First-principles data

When a Si atom (bonded to 3 C at 1.84 to 1.85 Å and 1 F at 1.84 Å; bonded to the added F; 0.9 Å into the 4H-SiC from the interface at the Si face (0001) of 4H-SiC) at an O vacancy with added F (charge +1; 0.9 Å into the amorphous SiO2 from the interface at the Si face (0001) of 4H-SiC) in a stack of SiO2 on the {0001} faces of 4H-SiC is calculated with r²SCAN ΔSCF on HSE06 geometries (remark: atoms' shifts narrowly missed their lab check; one small model of the interface; the frozen core made Si's shifts 12% too large in test molecules), the shift in the silicon 2p core-electron binding energy from its mean inside the pristine 4H-SiC is 1.91 eV. When a Si atom (bonded to 1 H at 1.45 Å, 1 O at 1.66 Å and 2 Si at 2.34 to 2.36 Å; bonded to the added H; 0.7 Å into the Si from the interface) at a regular Si-Si bond with added 2 H (charge 0; 1.2 Å into the amorphous SiO2 from the interface) in a stack of SiO2/Si(001) is calculated with r²SCAN ΔSCF on HSE06 geometries (remark: atoms' shifts narrowly missed their lab check; one small model of the interface; the frozen core made Si's shifts 12% too large in test molecules), the EB(Si 2p, with defect) − EB(Si 2p, same atom without defect) is -0.04 eV. We ran PBEsol ΔSCF on HSE06 geometries on a Si atom (bonded to 4 O at 1.59 to 1.67 Å; 2.2 Å from the defect's centre; 1.0 Å into the amorphous SiO2 from the interface) at interstitial H (charge +1; 0.1 Å into the amorphous SiO2 from the interface) in a stack of non-crystalline HfO2 layer over a non-crystalline SiO2 underlayer (remark: atoms' shifts narrowly missed their lab check; one small model of the interface; the frozen core made Si's shifts 12% too large in test molecules) and found that its ΔEB(Si 2p) referenced to the average line position inside the a-SiO2 layer without the defect is 0.54 eV, its initial-state contribution to the Si 2p core-level shift relative to the mean line position inside defect-free amorphous SiO2 is 0.89 eV and its Si 2p binding energy shift arising from final-state effects, relative to the average line inside the amorphous SiO2 in the absence of the defect is -0.35 eV.